First-principles data

CO adsorbed on bare NiO(100), coverage 0.73 per nm², intact by r2SCAN+rVV10 (remark: no Hubbard U) => shortest C(adsorbate)-Ni(surface) bond length 1.88 angstrom, largest change in C-O bond length on adsorption 0.006 angstrom